crystal	system	method	remark	result
amorphous InGaZnO4 (cooled at 270 K/ps)	Ga atom (bonded to 4 O; 3.63 Å from the defect) at interstitial H (charge -1; as a hydroxyl; nearest metals Zn at 2.5 Å, In at 2.5 Å, In at 2.7 Å, Zn at 2.7 Å and Zn at 2.8 Å)	r²SCAN	such values missed their lab check; a learned potential made the glass; the structure isn't a minimum in HSE06; it may ionize in a larger cell; metals trap two of the electrons, and in HSE06 such forms are almost never as stable as charge +1; includes a lasting rearrangement of the glass	nuclear quadrupole coupling constant C_Q of ⁷¹Ga 16.0 MHz; EFG tensor asymmetry 0.50
the reaction SiN(CH3)2* → N(CH3)2* + Si* on Si-terminated IrSi(011) (axes b < a < c)	-	harmonic transition-state theory on RPBE//rev-vdW-DF2	-	log10 of the forward rate coefficient in s⁻¹ at 200 °C 12.1; log10 of the forward rate coefficient in s⁻¹ at 300 °C 12.3; log10 of the forward rate coefficient in s⁻¹ at 400 °C 12.5; common logarithm of the rate constant of the back reaction in s⁻¹ per site, at 300 °C and unit coverages 9.2